{"compound": "Al3Ga3P4As2", "space_group": "No. 8", "system": "periodic 2/2 multilayer", "method": "PBEsol", "density ρ [g/cm3]": 3.700, "mean nearest-neighbour distance [Å]": 2.375, "lattice parameter a [Å]": 20.22, "lattice parameter b [Å]": 3.904, "unit-cell parameter c [Å]": 12.82, "β angle of the conventional unit cell [°]": 90.00}